Computed values

r2SCAN+rVV10 gives the reaction P=O + H2O → P(OH)-OH of one molecule with one P=O bond in Si28B6P4O75 model of BPSG with three B and two P for every 14 Si (at one 1.46 Å bond picked for a low transition state, with the attacked P bonded to 4 O, and the double bond's O to 1 P, before the molecule comes) (remark: the glass is a bond-switching model) a Bader charge of the attacked P of 3.74 e and a Bader charge of the double bond's O of -1.46 e.

r2SCAN+rVV10 gives the reaction P=O + NH3 → P(NH2)-OH of one molecule with one P=O bond in glassy phosphosilicate network of composition Si32P4O74 with 0.125 P atoms per Si (at one 1.45 Å bond picked for a low transition state and for a low product, with the attacked P bonded to 4 O, and the double bond's O to 1 P, at the transition state) (remark: the glass is a bond-switching model) a Bader charge of the attacked P of 3.68 e, a Bader charge of the double bond's O of -1.39 e, a Bader charge of the molecule's N of -1.43 e and a Bader charge of the transferred H of 0.58 e.